Task: estimate the r2SCAN+D4 result for bismuth oxyfluoride (#62).
Answer: formation energy from the elements -1.94 eV/atom

Q: What does DFT (r2SCAN) give for Ba15GdMnSc15O40 (P1)?
A: The formation energy from the elements is -3.38 eV/atom.

Q: What does DFT (r2SCAN) give for Fe$_{2}$Pt$_{6}$Be (#225)?
A: The formation energy from the elements is -0.19 eV/atom.

Q: What does DFT (r2SCAN) give for Ba$_{8}$Ti$_{3}$Ta$_{4}$O$_{24}$ (#164)?
A: The formation energy from the elements is -3.34 eV/atom.

Task: estimate the r2SCAN+U result for Ca$_{9}$Ni$_{8}$FeO$_{18}$ (#12).
Answer: formation energy from the elements -2.22 eV/atom

Task: estimate the DFT (r2SCAN) result for Co$_{8}$Ir$_{15}$Zn$_{9}$ (#187).
Answer: formation energy from the elements -0.08 eV/atom

Task: estimate the DFT (r2SCAN) result for LiMg$_{2}$ZnInO$_{5}$ (#8).
Answer: formation energy from the elements -2.27 eV/atom

Task: estimate the r2SCAN+rVV10 result for CuGaSiTe$_{4}$ (#7).
Answer: formation energy from the elements -0.21 eV/atom

Q: What does DFT (r2SCAN) give for AgCu$_{2}$TaSe$_{4}$ (#111)?
A: The formation energy from the elements is -0.57 eV/atom.

Q: What does DFT (r2SCAN) give for RbSc$_{2}$Ti$_{3}$N$_{6}$ (#194)?
A: The formation energy from the elements is -1.72 eV/atom.

Q: What does hybrid DFT (HSE06) give for ordered GaSe$_{0.25}$S$_{0.75}$ (#194)?
A: The formation energy from the elements is -0.74 eV/atom.

Task: estimate the BEEF-vdW result for Li$_{3}$Ca$_{3}$RhPd$_{2}$ (#189).
Answer: formation energy from the elements -0.44 eV/atom

Task: estimate the r2SCAN+rVV10 result for Pt$_{3}$SnBi$_{2}$ (#194).
Answer: formation energy from the elements -0.36 eV/atom

Q: What does DFT (r2SCAN) give for Y3Ge2Si (Cmcm)?
A: The formation energy from the elements is -0.95 eV/atom.

Q: What does hybrid DFT (HSE06) give for KLaNiWO$_{6}$ (#11)?
A: The formation energy from the elements is -2.44 eV/atom.

Task: estimate the DFT (r2SCAN) result for Rb$_{8}$K$_{6}$Si$_{4}$Te$_{3}$F$_{24}$ (#166).
Answer: formation energy from the elements -2.98 eV/atom

Q: What does DFT (r2SCAN) give for HfTiWC$_{3}$ (#44)?
A: The formation energy from the elements is -0.67 eV/atom.

Q: What does HSEsol give for BaMg$_{16}$Zn$_{15}$Te$_{32}$ (#5)?
A: The formation energy from the elements is -0.81 eV/atom.

Q: What does r2SCAN+rVV10 give for ordered Ga$_{0.5}$Al$_{0.5}$Sb (#115)?
A: The formation energy from the elements is -0.22 eV/atom.

Task: estimate the HSE06+D3 result for Sr$_{17}$In$_{2}$Sn$_{17}$O$_{36}$ (#6).
Answer: formation energy from the elements -2.00 eV/atom

Task: estimate the DFT (PBEsol) result for AgHg (P4/nmm).
Answer: formation energy from the elements 0.02 eV/atom

Q: What does DFT (r2SCAN) give for barium bismuthate (#146)?
A: The formation energy from the elements is -1.90 eV/atom.

Q: What does r2SCAN+rVV10 give for ordered Sc$_{2}$Te$_{2.5}$Se$_{0.5}$ (#12)?
A: The formation energy from the elements is -1.44 eV/atom.

Task: estimate the DFT (r2SCAN) result for Re$_{2}$AlB$_{2}$ (#65).
Answer: formation energy from the elements -0.25 eV/atom

Task: estimate the r2SCAN+rVV10 result for Bi3Sb2Te2 (C2/m).
Answer: formation energy from the elements -0.04 eV/atom

Q: What does DFT (r2SCAN) give for Zr5AgHg2 (I4/mcm)?
A: The formation energy from the elements is -0.14 eV/atom.

Task: estimate the DFT (r2SCAN) result for NaMgAl3TiSi2O12 (C2).
Answer: formation energy from the elements -3.11 eV/atom

Q: What does DFT (r2SCAN) give for TaWCN (#174)?
A: The formation energy from the elements is -0.57 eV/atom.

Task: estimate the HSE06+D3 result for ordered Bi$_{2}$Te$_{1.5}$S$_{1.5}$ (#160).
Answer: formation energy from the elements -0.33 eV/atom

Task: estimate the hybrid DFT (HSE06) result for NaLiBaGeO4 (I-4).
Answer: formation energy from the elements -2.18 eV/atom

Q: What does r2SCAN+U give for Ca$_{2}$Ni$_{3}$O$_{8}$ (#12)?
A: The formation energy from the elements is -1.59 eV/atom.

Q: What does r2SCAN+rVV10 give for ordered In$_{6.5}$Ga$_{1.5}$Sb$_{11}$ (#156)?
A: The formation energy from the elements is -0.13 eV/atom.